First-principles data

- AlBNP (P3m1): revTPSS (remark: doubtful: it includes the strain energy of another functional's geometry) formation energy -0.49 eV/atom
- AlNi2Mg (P63/mmc): DFT (r2SCAN) formation energy -0.30 eV/atom
- TlPb2F5 (I4/mmm): r2SCAN+rVV10 formation energy -2.39 eV/atom
- CdNi2AgSc4 (R-3m): hybrid DFT (HSE06) formation energy -0.32 eV/atom
- BiPbRb (P63mc): DFT-PBEsol formation energy -0.23 eV/atom
- V5C3P2 (R-3m): SOGGA formation energy -0.74 eV/atom
- CrNbF6 (P4/mmm): DFT (r2SCAN) formation energy -3.02 eV/atom
- Mn2CuSe4 (C2/m): DFT (LDA) (remark: doubtful: it includes the strain energy of another functional's geometry) formation energy -0.19 eV/atom